Simulation summary

Crystal, Space group, Case, Method, Result
ζ-V2O5, C2/m, (201) surface plane, r2SCAN, ionization energy 8.66 eV
MnZr3N5 (manganese zirconium nitride), C2/m, -, r2SCAN, largest atomic moment 2.74 μB; magnetisation 0.00 T; size of the spin polarisation at Fermi level 0.00 %; lead of parallel spins over the best other order -128 meV per magnetic atom
ScVO4, P21/c, -, r2SCAN, magnetic moment 0.00 μB per atom
YRhZnSi (yttrium rhodium zinc silicide), Cmcm, -, r2SCAN, volume 18.3 Å³ per atom
Na4WSe4S, P212121, -, r2SCAN, volume 27.3 Å³ per atom
Cr3Ir4MoO20 (chromium iridium molybdenum oxide), P1, -, r2SCAN, shear modulus 94 GPa; Young's modulus 237 GPa
CrNiC (chromium nickel carbide), P21/m, -, r2SCAN, largest atomic moment 1.09 μB; magnetisation 0.00 T; size of the spin polarisation at Fermi level 0.00 %; lead of parallel spins over the best other order -48 meV per magnetic atom
Ge3WN4, P-1, -, r2SCAN, volume 13.3 Å³ per atom